r2SCAN meta-GGA predicts that CdGa₂I₂Br₆ [P3̄] (remark: or more) has a largest principal effective mass of holes of 50 mₑ.

r2SCAN meta-GGA predicts that Mg₄O₃(CN₂) [R3̄m] (remark: or more) has a largest principal effective mass of holes of 50 mₑ.

r2SCAN+rVV10 gives Cu4TiTe4 [P-43m] a largest principal effective mass of holes of 0.81 mₑ, a splitting between the top two valence bands at the VBM of 0.00 eV, a minimum energy separation to the next conduction band for states near the CBM of 0.02 eV, a minimum energy spacing between the highest and second-highest valence bands near the band edge of 0.00 eV and an electron Fermi surface complexity factor of 8.6.

a calculation of effective masses (r2SCAN on HSE06's structure, without spin-orbit coupling) gives ordered Mg₀.₂₅Zn₀.₇₅O [P3m1] (remark: or more) a largest principal effective mass of holes of 50 mₑ.